Calculations on gaseous Zr(OMe)3 (name: trimethoxozirconium) with binary-encounter-Bethe (BEB) theory on Hartree-Fock orbitals with an ωB97M-V threshold (remark: not checked against measurements; Hartree-Fock's electronic state may differ from DFT's) yield a maximum of the total ionization cross section σ_ion(E) for electron collisions of 17.5 Å² and an incident electron energy at maximum ionization cross section of 82 eV.
Calculations on gaseous Cp (name: cyclopentadienyl radical) with binary-encounter-Bethe (BEB) theory on Hartree-Fock orbitals with an ωB97M-V threshold yield a maximum of the total ionization cross section σ_ion(E) for electron collisions of 10.7 Å².
Calculations on gaseous Co(tmeda) (name: (tetramethylethylenediamine)cobalt) with binary-encounter-Bethe (BEB) theory on Hartree-Fock orbitals with an ωB97M-V threshold (remark: not checked against measurements; its ionization threshold is unsure; Hartree-Fock's electronic state may differ from DFT's; a ground state's spin is unsure) yield a maximum of the total ionization cross section σ_ion(E) for electron collisions of 24.6 Å² and an incident electron energy at maximum ionization cross section of 76 eV.
With binary-encounter-Bethe (BEB) theory on Hartree-Fock orbitals with an ωB97M-V threshold, we obtain for gaseous ZnI (name: zinc monoiodide) (remark: not checked against measurements) a maximum of the total ionization cross section σ_ion(E) for electron collisions of 8.64 Å² and an incident electron energy at maximum ionization cross section of 54 eV.
With binary-encounter-Bethe (BEB) theory on Hartree-Fock orbitals with an ωB97M-V threshold, we obtain for gaseous CF2 (name: difluorocarbene) a maximum of the total ionization cross section σ_ion(E) for electron collisions of 3.48 Å².
Calculations on gaseous InF3(OMe2) (name: (dimethyl ether)trifluoroindium) with binary-encounter-Bethe (BEB) theory on Hartree-Fock orbitals with an ωB97M-V threshold (remark: not checked against measurements) yield a maximum of the total ionization cross section σ_ion(E) for electron collisions of 12.5 Å² and an incident electron energy at maximum ionization cross section of 106 eV.
Calculations on gaseous AlEt2Cl (name: chlorodiethylaluminium) with binary-encounter-Bethe (BEB) theory on Hartree-Fock orbitals with an ωB97M-V threshold (remark: not checked against measurements) yield a maximum of the total ionization cross section σ_ion(E) for electron collisions of 17.2 Å² and an incident electron energy at maximum ionization cross section of 70 eV.
With binary-encounter-Bethe (BEB) theory on Hartree-Fock orbitals with an ωB97M-V threshold, we obtain for gaseous SnMe3(NHtBu) (name: (tert-butylamido)trimethyltin) (remark: not checked against measurements) a maximum of the total ionization cross section σ_ion(E) for electron collisions of 25.7 Å² and an incident electron energy at maximum ionization cross section of 72 eV.
With binary-encounter-Bethe (BEB) theory on Hartree-Fock orbitals with an ωB97M-V threshold, we obtain for gaseous MoMeF4 (name: tetrafluoro(methyl)molybdenum) (remark: not checked against measurements; Hartree-Fock's electronic state may differ from DFT's) a maximum of the total ionization cross section σ_ion(E) for electron collisions of 9.77 Å² and an incident electron energy at maximum ionization cross section of 111 eV.
With binary-encounter-Bethe (BEB) theory on Hartree-Fock orbitals with an ωB97M-V threshold, we obtain for gaseous Fe(PF3)2 (name: bis(trifluorophosphine)iron) (remark: not checked against measurements; Hartree-Fock's electronic state may differ from DFT's) a maximum of the total ionization cross section σ_ion(E) for electron collisions of 13.4 Å² and an incident electron energy at maximum ionization cross section of 110 eV.
Calculations on gaseous AlMe2(dmp) (name: (3-dimethylaminopropyl)dimethylaluminium) with binary-encounter-Bethe (BEB) theory on Hartree-Fock orbitals with an ωB97M-V threshold (remark: not checked against measurements) yield a maximum of the total ionization cross section σ_ion(E) for electron collisions of 24.2 Å² and an incident electron energy at maximum ionization cross section of 72 eV.
Calculations on gaseous Al(tBu)Cl2 (name: (tert-butyl)dichloroaluminium) with binary-encounter-Bethe (BEB) theory on Hartree-Fock orbitals with an ωB97M-V threshold (remark: not checked against measurements) yield a maximum of the total ionization cross section σ_ion(E) for electron collisions of 19.1 Å² and an incident electron energy at maximum ionization cross section of 72 eV.